GeSi2N4 [Pm], +3% uniaxial strain along [010], other dimensions held by DFT (PBEsol) → mean distance to the nearest neighbour 1.762 Å, shortest distance from Si to its first shell of neighbours 1.731 Å, longest distance from Si to its first shell of neighbours 1.793 Å
antiperovskite MgCCo3, magnetic ordering: ferromagnetic by DFT (PBE) → formation energy -0.10 eV per atom
ordered TaSi0.5Ge1.5 [Amm2] by DFT (PBE) → calculated band gap 0.00 eV; vs experimental value: TaSi0.5Ge1.5 (alloy): band gap = 0 eV (metallic, no gap)
ScYN2 [P3m1] by GW (G0W0 from PBE) → calculated band gap 2.17 eV
AlInPAs [R3m], ε_biax = +1.6% in the (11-20) plane by DFT (r2SCAN) → calculated band gap 1.26 eV
HfMoTiN3 [Imm2] by DFT (PBEsol) → formation energy -1.44 eV per atom
LiBeAs [P4/nmm] by DFT (PBEsol) → calculated smallest direct gap 1.268 eV
Na6PbWO8 [P2] by PET-OMat-S (machine-learned potential) (remark: without LO-TO splitting) → highest zone-center phonon 731 cm⁻¹
ordered Sr0.75Ca0.25Se [Cmmm] by PW91 → hole mass (harmonic mean over directions) 0.403 m_e
Sr3ZrTi2O9 [P-3m1] by DFT (PBEsol) → calculated smallest direct gap 2.431 eV
Sr2TiMnO6 [P4/mmm] by hybrid DFT (HSE06) (remark: not the ground state) → magnetic moment 0.30 μB per atom
W2Mo2S5Se3, free-standing 2D crystal, uniaxially strained in-plane by +1.2%, normal to a shortest lattice vector by DFT (PBEsol) → hole mass (harmonic mean over directions) 0.521 m_e, energy relative to the unstrained cell 1.595 meV/atom, uniaxial stress, positive in tension 1.526 N/m
VNb2TaO8 [P2/m], under uniaxial strain of +2% in the [100] direction by BLYP (remark: doubtful) → density of states within about 0.4 eV of the Fermi level 0.439 states/eV per atom, spin polarisation near the Fermi level 34.46 %, largest spin moment on one atom 1.738 μB
Mn2VSbTe5, sheet, +2% biaxial strain in its plane by DFT (PBEsol) → mean distance to the nearest neighbour 2.827 Å, height between the outermost atoms 13.17 Å, shortest distance from Sb to its first shell of neighbours 2.943 Å, longest distance from Sb to its first shell of neighbours 3.163 Å
SnSi2Ge3 [Imm2], ε_biax = +1.2% in the (001) plane by SevenNet-0 (machine-learned potential) → energy relative to the unstrained cell 1.448 meV/atom, mean in-plane stress, positive in tension 0.791 GPa
CuPt-ordered InAs0.5Sb0.5 by PET-MAD-S 1.6 (machine-learned potential) (remark: without LO-TO splitting) → highest zone-center phonon 204 cm⁻¹
NaBiTi2O6 [C2/m] by DFT (r2SCAN) → shortest distance from Bi to its first shell of neighbours 2.307 Å, longest distance from Bi to its first shell of neighbours 2.369 Å
Tl4Au6S5 [P31m] by hybrid DFT (HSE06) → calculated smallest direct gap 1.531 eV
Fe2CoPdNi4 [C2/m] by LAK → magnetic moment 1.43 μB per atom
LaScO3 [P3m1] by DFT (LDA) → lowest optical phonon at the zone centre (negative if imaginary) 140.4 cm⁻¹
GeTiO3 [P4mm] by DFT (PBEsol) → density 4.537 g/cm³, mean distance to the nearest neighbour 1.901 Å, lattice constant a 3.715 Å, lattice constant c 4.469 Å, mean distance from the Ge site to its 8 nearest neighbours 2.498 Å
SiO2 [Pna21], +0.8% uniaxial strain along [001] by optB88-vdW → energy relative to the unstrained cell 0.189 meV/atom, uniaxial stress, positive in tension 0.585 GPa
Mn2Ni2N [Cmmm] by PW91 → magnetic moment 1.24 μB per atom
ScLuAl2O6 [P21/c] by SCAN → hole mass (harmonic mean over directions) 1.250 m_e